r2SCAN molecular dynamics predicts that the Si recoil in Si in Fd-3m (coordination 4 Si, 144-atom box, 0 K, recoil angle ≈3° to [111] and 3° to a PKA-to-neighbor bond vector, impact parameter b = 0.1 Å for Si 2.4 Å ahead) (remark: not checked against measurements; may be too low, as the damage wasn't relaxed) has a TDE for any surviving defect of 12.5 eV and a TDE for Frenkel pair production (PKA or any other atom) of 12.5 eV.
ωB97M-V//ωB97X-D3(BJ) gives gaseous PH2I (name: iodophosphine) (remark: not checked against measurements) an IP_ad of 9.27 eV, an electron affinity (vertical) of -0.01 eV, an EA_adiab of 1.18 eV and a negative-ion vertical detachment energy of 2.36 eV.
harmonic transition-state theory on RPBE//rev-vdW-DF2 predicts that the elementary step acac* → CH3C(O)CC(CH3)O* + H* on the (211) surface of iridium (acac: acetylacetonate) has a log₁₀ of the forward rate constant k_f (s⁻¹) at 200 °C of 8.8, a log₁₀ of the forward rate constant k_f (s⁻¹) at 300 °C of 9.6, a log₁₀ of the forward rate constant k_f (s⁻¹) at 400 °C of 10.2 and a log₁₀(k_−1/s⁻¹), reverse step, per site with θ = 1 for each reacting adsorbate, T = 300 °C of 4.4.
optB88-vdW on rev-vdW-DF2 geometries gives an ordered monolayer of the carboxylic acid C7H6O2 (R-COOH → RCOO* + ½ H2, R = phenyl) on clean Co(0001) (molecular coverage 3.81 nm⁻², 2 per periodic cell) (remark: this kind of calculation missed its lab check; such changes were mostly too negative; noisy by about 0.05 eV) a ΔΦ of -1.53 eV.